Computed values

Formula; Symmetry; System; Theory; Remark; Result
ordered Ba0.5Sr0.5F2; R-3m, no. 166; -; DFT (LDA); doubtful; m_h* (harmonic average over directions) 3.985 mₑ
WMoGe2Si2; Amm2, no. 38; tungsten-site hafnium, 16.7% Hf-doped; AM05; -; average DOS within approximately ±0.4 eV of the Fermi level 0.258 states/eV per atom